Computed values

## SrIr2 (Fd-3m), +1.5% biaxial strain in the (001) plane
PBEsol results
density of states within about 0.2 eV of the Fermi level: 1.042 states/eV per atom
Drude plasma energy (mean over directions): 3.357 eV
Drude plasma energy (in the basal plane): 3.256 eV
Drude plasma energy (along c): 3.550 eV
resistivity times mean free path, ρλ (mean over directions): 13.41 10⁻¹⁶ Ω m²
resistivity times mean free path, ρλ (in the basal plane): 14.59 10⁻¹⁶ Ω m²

## D022 tantalum trialuminide, -3.6% biaxial strain in the (110) plane, other dimensions held
PBEsol results
lowest optical phonon at the zone centre (negative if imaginary): 182.7 cm⁻¹

## Ta2Si (I4/mcm), at 4 GPa
PET-OMAD-S (machine-learned potential) results
volume: 15.5 Å³/atom

## β-magnesium arsenide
PET-OMAD-S (machine-learned potential) results
remark: without LO-TO splitting
highest zone-center phonon frequency: 284 cm-1

## B11 ZrAg (#129), at 3 GPa
PBEsol results
resistivity from phonons at 300 K (in the basal plane): 13.30 μΩ cm
resistivity from phonons at 300 K (along c): 14.82 μΩ cm
electron-phonon coupling constant λ: 0.264
electrons' mean free path at 300 K: 9.633 nm

## cubic LaZn (#221)
PBEsol results
density of states within about 0.2 eV of the Fermi level: 1.000 states/eV per atom
mean Fermi velocity: 4.421 10⁵ m/s
shear modulus (Hill average): 27.27 GPa
Young's modulus (Hill average): 69.89 GPa
elastic constant C11: 73.98 GPa
elastic constant C12: 42.97 GPa

## hexagonal ScAuGe (#186)
LDA (VWN) results
theoretical band gap: 0.00 eV

## cubic LiPdIn₂ (#225)
LDA results
lowest optical phonon at the zone centre (negative if imaginary): 129.8 cm⁻¹